Computed values

Calculations on the reaction O-AlH2(NEtMe2)* + NH3 → O-AlH(NH2)(NEtMe2)* + H2 (co-reactant's ligand exchange; following O-H* + AlH3(NEtMe2) → O-AlH2(NEtMe2)* + H2; the grafted Al is bonded to one O of the surface) on α-cristobalite SiO2(101) slab with 4.9 single Si–OH groups per square nanometer of surface (1.63 nm² supercell) with rev-vdW-DF2//r²SCAN+rVV10 (remark: r2SCAN+rVV10 missed its lab check on barriers; a lower path may exist) yield an activation barrier (from the adsorbed state) of 0.58 eV, a transition-state energy (relative to the separated reactants) of -0.14 eV and a reverse barrier (from the adsorbed products) of 0.81 eV.

With r²SCAN+rVV10, we obtain for the reaction Si3H8(g) → Si3H7* + H* (dissociative adsorption) at the two atoms of one dimer (bare Ge and bare Ge) on unpassivated, adsorbate-free Ge(001) surface, 2×1 (2.56 nm² surface cell) (remark: this method missed its lab check on barriers) an activation barrier (from the adsorbed state) of 0.49 eV, a transition-state energy (relative to the separated reactants) of -0.26 eV, a reverse barrier of 1.71 eV and an overall barrier (largest rise from any state to a later one) of 0.49 eV.